{"formula": "CsFeO2", "sg": "I-42d", "xc": "r2SCAN+U", "formation energy [eV/atom]": -1.78}
{"formula": "LiSbSe2", "sg": "P-3m1", "xc": "r2SCAN meta-GGA", "formation energy [eV/atom]": -0.68}